When Bi3InSe6 (P2_1/m, No. 11) is calculated with HSE, the formation energy is -0.39 eV/atom.
When a (110) slab of MoRh2Al (P4/mmm, No. 123) (thickness t = 7.9 Å) is calculated with GGA-PBEsol, the density of states within about 0.2 eV of the Fermi level is 0.805 states/eV per atom.